Calculated properties

Within rev-vdW-DF2, the band of the bend of SiH bonded to three Si (2 modes per cell) at the reacting site before the step H* + H* → H2(g) (at neighbouring atoms of two dimers in one row (Si-H and Ge-H)) on otherwise clean Si(001)-(2×1) surface (slab model with a cell area of 2.4 nm²) is found to have an intensity-weighted centroid of the harmonic frequencies of 592 cm-1.

Within r²SCAN+rVV10, a gain peak (mostly the O-H stretch of hydrogen-bonded OH bonded to Si; the lower in wavenumber of 2 such) in the infrared difference spectrum (after less before, reacting groups only, field normal to the surface, 20 cm-1 line width) of the step Hf-O-H* + SiCl4 → Hf-O-SiCl3* + HCl (earlier: HfCl4 binds at O-H and loses Cl as HCl, then H2O replaces the grafted group's Cl with OH, releasing HCl (three times)) on hydroxylated α-cristobalite SiO₂(101) (single silanols, 4.9 OH/nm²) (slab model with a cell area of 1.6 nm²) (remark: such values missed their lab check in r2SCAN+rVV10; the product may have lower forms) is found to have a ν̃_harm of 3441 cm-1.

Within PBEsol, the band of the O-H stretch of OH bonded to Hf (one mode per cell) at the reacting site before the step O-H* + SiMe2(NMe2)2 → O-SiMe2(NMe2)* + HNMe2 on hydroxylated (1̄11) surface of monoclinic HfO₂ with 2.3 terminal OH/nm² and 2.3 bridging OH/nm² (slab model with a cell area of 1.3 nm²) (remark: such values missed their lab check in r2SCAN+rVV10) is found to have a ν̃_harm of 3704 cm-1.

Within PBEsol at r²SCAN's lattice, the (Mg_Si–Si_N) defect complex in β-trisilicon tetranitride (charge +3, C1 but nearly Cs symmetry, local vibrational mode: the 2nd highest of 2, mostly of atoms other than the defect's Si, in a phonon gap) (remark: its lab check passed, but had no case like this; may depend on the cell's size and k-points; may lie within the host's longitudinal optical band) is found to have a ν_harm of 755 cm-1.

The (C_Al–Y_Al) defect complex in α-aluminum(III) oxide (charge +1, C1 symmetry, local vibrational mode: the 2nd highest of 3) was studied in HSE06 at r²SCAN's lattice (remark: its lab check passed, but had no case like this), where its ν_harm equals 1454 cm-1.